{"compound": "CH3NHCH2CH2N(CH3)CH3* on Al-terminated NiAl(100)", "method": "detailed balance with unit sticking on r²SCAN+rVV10//rev-vdW-DF2", "remark": "the same calculation in rev-vdW-DF2 missed its lab check on binding energies", "log10 of the desorption rate constant in s⁻¹ (200 °C)": -2.7, "log10 of the desorption rate constant in s⁻¹ (300 °C)": 1.2, "log10 of the desorption rate constant in s⁻¹ (400 °C)": 3.9}
{"compound": "I-covered Rh(111) at a coverage of 5.4 I atoms/nm², starting from the clean surface", "system": "reaction 1/2 I2(g) → I(surface), in-plane supercell area: 0.75 nm2", "method": "r²SCAN+rVV10", "remark": "this method missed its lab check; r2SCAN+rVV10's magnetism here may be an artefact", "mean reaction energy (from zero up to this coverage) [eV]": -2.45, "mean reaction energy (from 4.0 per nm² up to this coverage) [eV]": -2.35}
{"compound": "zinc-blende GaSb", "space_group": "F-43m", "system": "B migration by the interstitial mechanism, path: the lowest for long-range travel, charge +1", "method": "DFT (PBEsol)", "remark": "a rival form or path lies close; not checked against measurements", "lowest principal value of the saddle's elastic dipole less the ground state's orientation average (positive if it expands the crystal) [eV]": -1.0, "middle principal value of the saddle's elastic dipole less the ground state's orientation average (positive if it expands the crystal) [eV]": 3.3, "highest principal value of the saddle's elastic dipole less the ground state's orientation average (positive if it expands the crystal) [eV]": 9.3}
{"compound": "reaction Ru(C6H6)(chd)* + O* → Ru(cyclo[CH2CHCHCHCHCH])(C6H6)* + OH* on Ru(10-11)", "system": "chd: 1,3-cyclohexadiene", "method": "RPBE//rev-vdW-DF2", "activation barrier from the separately adsorbed reactants [eV]": 2.68}
{"compound": "monoclinic (P21/c) HfO2 with La on 6.25% of the cation sites and V on 6.25% of the cation sites", "system": "stress-free, one quasi-random Hf28La2V2O64 cell", "method": "r²SCAN+rVV10", "remark": "not checked against measurements", "energy relative to the polar Pca21 phase [meV per formula unit]": -25.0}
{"compound": "Ga adatom on Ir(100)", "method": "DFT (PBEsol)", "remark": "the same calculation in r2SCAN+rVV10 missed its lab check on barriers", "hopping diffusion barrier in the easiest direction [eV]": 0.881, "barrier for exchange with a surface atom [eV]": 1.634}
{"compound": "polar orthorhombic (Pca21) HfO2 with Sc on 3.12% of the cation sites and P on 3.12% of the cation sites", "system": "fully relaxed, one Hf30ScPO64 SQS, uniform shift-across (SA) switching path through Pbcm, O passing through the cation planes", "method": "DFT (r2SCAN)", "remark": "the same calculation in r2SCAN+rVV10 missed its lab check; real films switch at far lower fields", "intrinsic coercive field from the path's steepest slope (forward) [MV/cm]": 34.5, "intrinsic coercive field from the path's steepest slope (backward) [MV/cm]": 37.4}
{"compound": "bare cubic TaN(100), distorted", "system": "surface Ta atom (bonded to 5 N, and to N of the adsorbate; 0.6 Å below the adsorbate-free surface's top heavy atom) beside intact adsorbed NH3, coverage 0.65 per nm²", "method": "r²SCAN ΔSCF on r²SCAN+rVV10 geometries", "remark": "its lab check passed, but had no case like this; the thin slab distorts; the surface is metastable, as it has a lower form; the slab is probably too thin, so it may be 0.4 eV off; its calibration, in a metal, may not carry over", "core-level Ta 4f7/2 binding energy (from the Fermi level, calibrated to one measured line) [eV]": 23.89}
{"compound": "O3 on Si-H-terminated α-cristobalite SiO2(101) (4.9 Si-H per nm²)", "system": "coverage 0.61 per nm², reacted: split into OH (with H from the surface, on Si) and O2H (with H from the surface, on Si), 1 O-O bond opened", "method": "rev-vdW-DF2//r²SCAN+rVV10", "remark": "not checked against measurements; other products may be lower", "reactive adsorption energy from the gas (negative if exothermic) [eV]": -7.11}
{"compound": "the reaction Ru(CO)* → Ru* + CO* on Al-terminated RuAl(100) precovered with 16.7 O per nm²", "system": "1.07 nm² cell", "method": "rev-vdW-DF2", "remark": "this method missed its lab check on clean surfaces' barriers; the surface itself rearranges; the layer rearranges into a lower form than its reference; the layer has a lower arrangement that the search missed; counts from the reactant's rearranged layer; the top may be too high, as its layer is in a higher form than the reactant's; only an estimate, as no saddle converged", "activation barrier from the adsorbed reactant [eV]": 1.55}
{"compound": "unfunctionalized (10-10) face of ZnO in the wurtzite structure", "system": "F atom (in ClF2; bonded to Cl) of reacted ClF3 (split into ClF2 (on O and Zn) and F (on Zn)), at a coverage of 0.75/nm²", "method": "r²SCAN ΔSCF on r²SCAN+rVV10 geometries", "remark": "its lab check passed, but had no case like this; other products may be lower; less sure, as electrons probably drifted into a level that the hole pulls down", "core-level F 1s binding energy (from the vacuum level of the adsorbate-free surface, calibrated to one measured line) [eV]": 690.30}
{"compound": "(Ta, N) co-substituted perovskite SrZrO3 (1 Ta on Zr sites and 1 N on O sites per 8 formula units)", "system": "most stable configuration found, fully relaxed cell, P1 symmetry", "method": "r²SCAN+rVV10", "remark": "not checked against measurements", "largest displacement of O from its ideal site [Å]": 0.50, "largest displacement of N from its ideal site [Å]": 0.33}